Calculated properties

(1 0 0)-oriented dititanium carbide surface [I4$_{1}$/amd] by r²SCAN → electron work function 3.66 eV
Ba5Ru2O10 [P63/mmc] by HSE06 → calculated minimum direct band gap 2.34 eV
(0 0 1)-oriented MgRhIn$_{2}$ surface [Cmcm], sites: 2 by RPA, on RPBE's structures → CO adsorption energy E$_{ads}$ calculated within the random-phase approximation (RPA) -0.81 eV
BaNbO3 [P23] by r²SCAN (remark: the magnetic order is undecided) → maximum local magnetic moment 0.13 Bohr magnetons, net magnetization 0.03 T, absolute value of the spin polarization at E$_{F}$ 100 %
RhB8 [P-3m1] by r²SCAN → calculated energy band gap 0.00 eV
ScZrP$_{2}$ [P4/nmm] by r2SCAN+rVV10 → density ρ 4.45 g/cm^3, formation energy with respect to competing phases 11 meV atom⁻¹, E$_{coh}$ per atom 5.96 eV per atom, density of states at the Fermi energy 0.27 per eV per atom
TaRu$_{7}$ [P$\bar{6}$m2] by r²SCAN → V/N 14.0 Å^3/atom
LaY$_{2}$Ag$_{3}$F$_{12}$ [P$\bar{6}$] by r²SCAN → net magnetization 0.00 μ_B/atom
Ba$_{3}$VSe$_{5}$ [Pnma], bands: r2scan, kelvin: 600 by r2SCAN+DMFT on the frontier bands at 600 K → single-axis instantaneous local moment (frontier-band DMFT) 1 Bohr magnetons
Cu$_{3}$TiNb$_{3}$O$_{11}$ [R$\bar{3}$c] by r²SCAN → density ρ 5.60 g/cm^3, E$_{coh}$ per atom 6.04 eV per atom
SrZr$_{3}$Sb$_{4}$ [Fmmm] by r²SCAN → V/N 27.0 Å^3/atom
La$_{4}$Ga$_{3}$IrO$_{12}$ [P2$_{1}$/c] by r²SCAN → density ρ 7.88 g/cm^3, formation energy with respect to competing phases 25 meV atom⁻¹, E$_{coh}$ per atom 6.03 eV per atom